| Formula | Space group | System | Method | Result |
|---|---|---|---|---|
| HgZnS₂ | P3m1, trigonal | - | r2SCAN | lowest ω_opt(Γ) (< 0 if imaginary) 18.54 cm⁻¹ |
| In₃P₂Sb | Imm2, orthorhombic | - | PBEsol | lowest ω_opt(Γ) (< 0 if imaginary) 46.56 cm⁻¹; isotropic average of the lattice thermal conductivity tensor at 300 K 13.78 W m⁻¹ K⁻¹; directionally averaged lattice thermal conductivity at 300 K without isotope scattering 13.84 W m⁻¹ K⁻¹ |
| CaCu4P2 | R-3m | +1% biaxial strain in the (0001) plane | PBEsol | lowest ω_opt(Γ) (< 0 if imaginary) 83.05 cm⁻¹ |
| RuRhPbO₆ | P312, trigonal | under an applied pressure of 8 GPa | r2SCAN | lowest ω_opt(Γ) (< 0 if imaginary) 91.05 cm⁻¹ |
| CsRbAgSb | P2₁/m, monoclinic | - | r2SCAN | lowest ω_opt(Γ) (< 0 if imaginary) 35.07 cm⁻¹; relative permittivity εr (electronic contribution, averaged over directions) 6.078; directionally averaged long-wavelength refractive index 2.465 |
| HfNb₃C₄ | Pm-3m, cubic | - | r2SCAN | lowest ω_opt(Γ) (< 0 if imaginary) 183.8 cm⁻¹ |
| Ga₅N₂PAs₂ | R3m, rhombohedral | - | PBEsol | lowest ω_opt(Γ) (< 0 if imaginary) 48.26 cm⁻¹ |
| ZrMoCN | P-6 | - | PBEsol | lowest ω_opt(Γ) (< 0 if imaginary) 154.7 cm⁻¹ |